Simulation summary

We ran r2SCAN meta-GGA on Sr4SiGeO8 (F222) (+1.5% shear strain between [100] and [001]) and found that its elastic strain energy is 0.294 meV atom⁻¹ and its σ_shear is 0.403 GPa. When Ca4TeSF4 (C2/m) is calculated with DFT-LDA, the atomic volume is 17.8 Å^3/atom.